Hf<sub>2</sub>CN (Pmmn)
functional: r2SCAN meta-GGA
density of states within about 0.2 eV of the Fermi energy: 0.171 states/eV per atom

WMo<sub>2</sub>S<sub>2</sub>Se<sub>4</sub>, neutral W<sub>Se</sub> (next to 1 Mo and 2 W) in a sheet, 27-atom cell
functional: DFT-LDA
net spin magnetic moment per cell: 2 Bohr magnetons
largest on-site spin moment: 1.162 Bohr magnetons

ordered AlP<sub>0.5</sub>As<sub>0.25</sub>Sb<sub>0.25</sub> (R3m), (11-20) surface, 8.1 Å film
functional: GGA-PBE
ionization potential (IP): 5.17 eV

perovskite LaLuO<sub>3</sub>
functional: HSE06 hybrid DFT
calculated largest gap near E<sub>F</sub>: 6.402 eV
calculated E<sub>gap</sub> (HOMO-LUMO): 6.402 eV
experiment: optical gap 5.6 eV (perovskite)